DFT results

Calculations on Al5Ni2Nb (space group I4/mmm) with HSE yield a bulk elastic modulus of 146 GPa.

Calculations on CaSnBr4 (space group C2/m) with vdW-DF-cx yield a bulk elastic modulus of 14 GPa.

Calculations on InBiCa2S5 (space group Cmc21) (pressurized to 4 GPa) with HSE12 yield a theoretical lowest direct band-gap energy E_dir of 3.076 eV.

With PET-OMAD-S (machine-learned potential), we obtain for Ta6V2HfC6 (space group Immm) an average volume per atom of 12.3 Å^3/atom.

Calculations on Pt2YGe2 (space group P4/nmm) with GGA-PBEsol yield an average volume per atom of 18.1 Å^3/atom.

With r2SCAN+D3(BJ), we obtain for WSSe (space group P3m1) a lattice parameter along the a axis of 3.232 Å, a c of 25.46 Å, a density ρ of 8.503 g/cm^3 and a mean nearest-neighbor separation of 2.459 Å.

Calculations on Zr3Si5C6Ge2 (space group P3m1) with HSE yield a near-Fermi-level density of states (DOS, window half-width ≈ 0.4 eV) of 0.159 states/eV per atom.

Calculations on IrCrHf2 (space group P4/mmm) with OFR2 yield an average volume per atom of 16.5 Å^3/atom.

Calculations on MgVGaO4 (space group Imma) with LDA+U yield a net spin moment of 0.29 μB per atom.

With MACE-MPA-0 (machine-learned potential), we obtain for Ag2BeGeSe4 (space group Fmm2) a ΔE vs. I-4 order of 37.89 meV atom⁻¹.

Calculations on Mn4AuC2As (space group P-6m2) with r²SCAN yield a single-crystal elastic constant C33 of 188.7 GPa, a single-crystal elastic constant C44 of 79.37 GPa, a max. atomic spin moment ms of 2.734 μB, a Hill-averaged Poisson ratio of 0.275, a longitudinal sound velocity vl (polycrystalline) of 5.113 km s⁻¹ and a polycrystalline shear wave velocity of 2.849 km s⁻¹.

With MACE-MPA-0 (machine-learned potential), we obtain for OsFeNi4 (space group Pmmm) a Hill-averaged shear modulus GH of 115.1 GPa, a Hill-averaged Young's modulus of 297.6 GPa, a Hill-averaged Poisson ratio of 0.293, a longitudinal sound velocity vl (polycrystalline) of 5.884 km s⁻¹, a polycrystalline shear wave velocity of 3.183 km s⁻¹ and a Debye temperature from elastic constants of 465.6 K.

With BLYP, we obtain for Ni3Sr2O8 (space group C2/m) a theoretical lowest direct band-gap energy E_dir of 0.643 eV.

Calculations on TiTaSnS6 (space group Cm) with rVV10 yield a heat of formation of -1.01 eV atom⁻¹.

With HSE06+D3(BJ), we obtain for Ge3S4Te2 (space group C2/m) a heat of formation of -0.18 eV atom⁻¹.

With HSE, we obtain for TiSn2Ge3Se12 (space group P1) a theoretical lowest direct band-gap energy E_dir of 1.854 eV.

Calculations on GaAl5Mn2 (space group Pbam) with GGA-PBEsol (remark: not the ground state) yield an average volume per atom of 13.9 Å^3/atom.

With DFT-LDA, we obtain for K3Tl3H4F2 (space group C2) (remark: doubtful: it includes the strain energy of another functional's geometry) a heat of formation of -0.75 eV atom⁻¹.

With r²SCAN, we obtain for WGeO4 (space group P-421m) an average volume per atom of 10.3 Å^3/atom.

With mBJ, we obtain for Zn4Mg4S7Se (space group P3m1) (+3% biaxial strain parallel to (10-10)) a theoretical band gap of 3.14 eV.

With r²SCAN, we obtain for La4AsSe3 (space group R-3m) (in the La4AsTe3 lattice) (remark: doubtful: the k-mesh, or the interpolation on it, may be too coarse) a near-Fermi-level density of states (DOS, window half-width ≈ 0.2 eV) of 0.560 states/eV per atom.

Calculations on Sn7Si (space group P-4m2) with GGA-PBEsol yield an average volume per atom of 32.7 Å^3/atom.

With rigid-ion Morse (force field), we obtain for post-perovskite Fe2O3 (+1.2% biaxial strain parallel to (010)) an elastic strain energy of 3.572 meV atom⁻¹ and a mean biaxial stress (tension positive) of 5.245 GPa.

Calculations on PdOsSc2 (space group P4/mmm) with PET-OMat-S (machine-learned potential) yield a Hill-averaged shear modulus GH of 57.87 GPa, a Hill-averaged Young's modulus of 150.7 GPa, a single-crystal elastic constant C11 of 225.5 GPa, a single-crystal elastic constant C12 of 77.35 GPa, a single-crystal elastic constant C13 of 90.25 GPa and a single-crystal elastic constant C33 of 178.3 GPa.

With HSE, we obtain for Be2SSe (space group I-42d) (biaxially strained by -3% in the (100) plane, cell otherwise fixed) a theoretical band gap of 3.41 eV.

Calculations on ScAl2CNO (space group R-3m) with MACE-MPA-0+D3(BJ) (machine-learned potential) yield a heat of formation of -1.76 eV atom⁻¹.

With HSE, we obtain for chalcopyrite InCuTe2 (-2.25% [001] uniaxial strain) a mean transverse normal strain of 0.858 %.

With GGA-PBEsol, we obtain for Pt3Sc2Mg2 (space group R-3m) (-3% biaxial strain parallel to (0001)) a near-Fermi-level density of states (DOS, window half-width ≈ 0.2 eV) of 0.504 states/eV per atom, an elastic strain energy of 22.17 meV atom⁻¹ and a mean biaxial stress (tension positive) of -6.526 GPa.

Calculations on PbGe3S2Te2 (space group R-3m) with GGA-PBEsol yield an average volume per atom of 23.9 Å^3/atom.

Calculations on Fe2Pd7 (space group P-31m) (on the lattice of Fe2Ni7) with r²SCAN yield a net spin moment of 0.96 μB per atom.

Calculations on GaCd2Ag3Ba3Ge6 (space group F222) with r²SCAN yield an average volume per atom of 23.6 Å^3/atom.

Calculations on ScSF (space group P4/nmm) with HSE yield an average volume per atom of 13.7 Å^3/atom.